{"compound": "the reaction MoO2(acac)2* → MoO2(acac)* + acac* on Mo(110) precovered with 11.4 Si per nm²", "system": "1.75 nm² cell, acac: acetylacetonate", "method": "rev-vdW-DF2", "remark": "this method missed its lab check on clean surfaces' barriers; the barrier may be too high, as the path starts above the reactants' lowest state; DFT didn't follow the whole path; it binds differently on the clean surface", "transition-state energy relative to that on the clean surface, both referenced to the gas phase [eV]": 3.80}
{"compound": "reaction Ru(acac)2(CO)2* → Ru(CH3C(O)CHC(CH2)O)(acac)(CO)2* + H* on Ru(10-15) predosed with 10.6 B per nm²", "system": "1.69 nm² cell, acac: acetylacetonate", "method": "r2SCAN+rVV10//rev-vdW-DF2", "remark": "the same calculation in rev-vdW-DF2 missed its lab check on clean surfaces' barriers; the search may have missed a lower arrangement of the layer; the clean surface was searched harder than the layer; it binds differently on the clean surface", "transition-state energy relative to that on the clean surface, both referenced to the gas phase [eV]": 1.02}